Calculated properties

Task: estimate the LDA result for monolayer NbOCl$_{2}$ (NbOI$_{2}$ type) (biaxially strained by -4%, polar distortion removed, polar-phase cell retained) (remark: not checked against measurements; it has no polar well).
Answer: E$_{tot}$ − E$_{tot}$(polar) 0.0 meV per 8-atom cell